We ran MACE-MPA-0 (machine-learned potential) on ordered Ga0.5Al0.5P0.25Sb0.75 (No. 115) and found that its isotropic shear modulus μ (Hill approximation) is 28.31 GPa, its Hill Young's modulus EH is 73.09 GPa, its elastic stiffness coefficient c11 is 97.55 GPa, its elastic stiffness coefficient c12 is 25.37 GPa, its elastic stiffness coefficient c13 is 47.83 GPa and its elastic stiffness coefficient c33 is 88.00 GPa. When ScN (scandium nitride) (No. 194) is calculated with PBE (remark: doubtful), the isotropic shear modulus μ (Hill approximation) is 120.5 GPa, the Hill Young's modulus EH is 297.1 GPa, the ν_VRH is 0.233, the longitudinal sound velocity vl (polycrystalline) is 9.173 km s⁻¹, the aggregate shear-wave velocity VS is 5.415 km s⁻¹ and the θD from elastic constants is 782.2 K. As measured, ScN (Fm-3m) has a Debye temperature of 721 K. When Ti3CN2 (No. 71) is calculated with PET-OMat-S (machine-learned potential), the isotropic shear modulus μ (Hill approximation) is 178.6 GPa, the Hill Young's modulus EH is 434.2 GPa, the ν_VRH is 0.216, the longitudinal sound velocity vl (polycrystalline) is 9.750 km s⁻¹, the aggregate shear-wave velocity VS is 5.870 km s⁻¹ and the θD from elastic constants is 903.0 K. We ran r2SCAN on rocksalt lead sulfide and found that its isotropic shear modulus μ (Hill approximation) is 33.53 GPa, its Hill Young's modulus EH is 84.93 GPa, its elastic stiffness coefficient c11 is 146.3 GPa, its elastic stiffness coefficient c12 is 17.79 GPa and its elastic stiffness coefficient c44 is 21.01 GPa. In the lab, PbS (Fm-3m) shows a shear modulus of 33 GPa (cubic, polycrystal, 293 K, isotropic average from single-crystal data), a Young's modulus of 84 GPa (cubic, polycrystal, 293 K), a C11 of 127 GPa (galena, single crystal, 298 K), a C12 of 29.8 GPa (galena, single crystal, 298 K) and a C44 of 24.8 GPa (galena, single crystal, 298 K). We ran PET-OMat-S (machine-learned potential) on ordered CuMnP0.5As0.5 (No. 99) and found that its isotropic shear modulus μ (Hill approximation) is 39.66 GPa, its Hill Young's modulus EH is 104.9 GPa, its elastic stiffness coefficient c11 is 149.9 GPa, its elastic stiffness coefficient c12 is 53.73 GPa, its elastic stiffness coefficient c13 is 73.28 GPa and its elastic stiffness coefficient c33 is 201.4 GPa. When SnSi5C6 (No. 156) is calculated with PET-OMat-S (machine-learned potential), the isotropic shear modulus μ (Hill approximation) is 158.9 GPa, the Hill Young's modulus EH is 369.9 GPa, the elastic stiffness coefficient c11 is 402.8 GPa, the elastic stiffness coefficient c12 is 88.42 GPa, the elastic stiffness coefficient c13 is 45.93 GPa and the elastic stiffness coefficient c33 is 485.6 GPa. We ran PET-MAD-S 1.6 (machine-learned potential) on Ni2SO (No. 123) and found that its isotropic shear modulus μ (Hill approximation) is 53.29 GPa, its Hill Young's modulus EH is 144.5 GPa, its elastic stiffness coefficient c11 is 230.5 GPa, its elastic stiffness coefficient c12 is 141.2 GPa, its elastic stiffness coefficient c13 is 114.9 GPa and its elastic stiffness coefficient c33 is 298.5 GPa. We ran MACE-MPA-0 (machine-learned potential) on Nb3HfO8 (No. 71) and found that its isotropic shear modulus μ (Hill approximation) is 75.36 GPa, its Hill Young's modulus EH is 203.3 GPa, its ν_VRH is 0.349, its longitudinal sound velocity vl (polycrystalline) is 7.053 km s⁻¹, its aggregate shear-wave velocity VS is 3.398 km s⁻¹ and its θD from elastic constants is 491.2 K. We ran MACE-MPA-0 (machine-learned potential) on GaInSe3 (No. 155) and found that its isotropic shear modulus μ (Hill approximation) is 6.59 GPa, its Hill Young's modulus EH is 19.06 GPa, its elastic stiffness coefficient c11 is 84.47 GPa, its elastic stiffness coefficient c12 is 67.06 GPa, its elastic stiffness coefficient c13 is 36.43 GPa and its elastic stiffness coefficient c33 is 83.92 GPa. We ran PBEsol on Co4ScLiSe8 (No. 216) and found that its isotropic shear modulus μ (Hill approximation) is 25.75 GPa, its Hill Young's modulus EH is 69.94 GPa, its elastic stiffness coefficient c11 is 106.0 GPa, its elastic stiffness coefficient c12 is 70.38 GPa and its elastic stiffness coefficient c44 is 32.93 GPa. When ordered In0.5Ga0.5AlO3 (No. 146) is calculated with MACE-MPA-0 (machine-learned potential), the isotropic shear modulus μ (Hill approximation) is 94.83 GPa, the Hill Young's modulus EH is 244.9 GPa, the elastic stiffness coefficient c11 is 356.9 GPa, the elastic stiffness coefficient c12 is 149.6 GPa, the elastic stiffness coefficient c13 is 108.5 GPa and the elastic stiffness coefficient c33 is 319.1 GPa. We ran MACE-MPA-0 (machine-learned potential) on Pb2ZrNbO6 (R3m) and found that its isotropic shear modulus μ (Hill approximation) is 33.78 GPa, its Hill Young's modulus EH is 92.17 GPa and its relative energy E_rel (reference: P4/mmm structure) is -35.62 meV atom⁻¹. We ran PBE on hexagonal yttrium orthoaluminate and found that its isotropic shear modulus μ (Hill approximation) is 83.76 GPa, its Hill Young's modulus EH is 216.1 GPa and its relative energy E_rel (reference: R-3c structure) is 46.60 meV atom⁻¹. When ordered Y3Sc0.5Al0.5N4 (No. 12) is calculated with PET-MAD-S 1.6+D3(BJ) (machine-learned potential), the isotropic shear modulus μ (Hill approximation) is 108.5 GPa and the Hill Young's modulus EH is 266.7 GPa. We ran PBEsol on Bi3Sr2K5 (No. 139) and found that its isotropic shear modulus μ (Hill approximation) is 9.30 GPa, its Hill Young's modulus EH is 23.15 GPa, its elastic stiffness coefficient c11 is 28.32 GPa, its elastic stiffness coefficient c12 is 10.45 GPa, its elastic stiffness coefficient c13 is 9.20 GPa and its elastic stiffness coefficient c33 is 22.76 GPa. When Cs3ClBr2 (No. 187) is calculated with LDA, the isotropic shear modulus μ (Hill approximation) is 5.73 GPa, the Hill Young's modulus EH is 15.54 GPa, the elastic stiffness coefficient c11 is 20.37 GPa, the elastic stiffness coefficient c12 is 15.91 GPa and the elastic stiffness coefficient c13 is 14.81 GPa. We ran PET-OMat-S (machine-learned potential) on MoWO5 (Amm2) and found that its isotropic shear modulus μ (Hill approximation) is 77.01 GPa and its Hill Young's modulus EH is 201.5 GPa. When B8N7P (No. 6) is calculated with PET-MAD-S 1.6 (machine-learned potential), the isotropic shear modulus μ (Hill approximation) is 312.2 GPa and the Hill Young's modulus EH is 707.7 GPa. We ran PBE on S (P3121) (remark: doubtful: it relaxed to a cell whose proportions differ from the given one's by over 8%) and found that its isotropic shear modulus μ (Hill approximation) is 4.62 GPa, its Hill Young's modulus EH is 11.53 GPa, its elastic stiffness coefficient c11 is 3.04 GPa, its elastic stiffness coefficient c12 is 0.98 GPa and its elastic stiffness coefficient c13 is 2.20 GPa. In experiments on S (Fddd), the Young's modulus is 19.4 GPa. In experiments on S (amorphous, glassy), the shear modulus is 2.1 GPa (273 K). We ran rigid-ion Morse (force field) on ordered Mg0.4Zn0.6O (No. 160) and found that its isotropic shear modulus μ (Hill approximation) is 34.53 GPa, its Hill Young's modulus EH is 95.65 GPa, its elastic stiffness coefficient c11 is 207.4 GPa, its elastic stiffness coefficient c12 is 112.8 GPa, its elastic stiffness coefficient c13 is 95.48 GPa and its elastic stiffness coefficient c33 is 224.4 GPa. When ordered Sn0.125Si0.875C (No. 6) is calculated with PET-OMAD-S+D3(BJ) (machine-learned potential), the isotropic shear modulus μ (Hill approximation) is 153.8 GPa, the Hill Young's modulus EH is 370.2 GPa, the ν_VRH is 0.204, the empirical-model Hv is 23.22 GPa, the longitudinal sound velocity vl (polycrystalline) is 10.22 km s⁻¹ and the aggregate shear-wave velocity VS is 6.234 km s⁻¹. When Rb2SeBr6 (Fm-3m) (on the lattice of K2SeBr6) is calculated with r2SCAN, the isotropic shear modulus μ (Hill approximation) is 9.09 GPa, the Hill Young's modulus EH is 23.31 GPa, the elastic stiffness coefficient c11 is 26.18 GPa, the elastic stiffness coefficient c12 is 13.74 GPa and the elastic stiffness coefficient c44 is 11.71 GPa. We ran PBEsol on Na2SnO3 (Cmcm) and found that its isotropic shear modulus μ (Hill approximation) is 26.93 GPa, its Hill Young's modulus EH is 70.34 GPa, its ν_VRH is 0.306, its longitudinal sound velocity vl (polycrystalline) is 4.927 km s⁻¹ and its aggregate shear-wave velocity VS is 2.606 km s⁻¹. When AlCuTi2 (No. 123) is calculated with MACE-MPA-0 (machine-learned potential), the isotropic shear modulus μ (Hill approximation) is 51.50 GPa, the Hill Young's modulus EH is 134.8 GPa, the elastic stiffness coefficient c11 is 150.0 GPa, the elastic stiffness coefficient c12 is 90.20 GPa, the elastic stiffness coefficient c13 is 103.3 GPa and the elastic stiffness coefficient c33 is 167.3 GPa.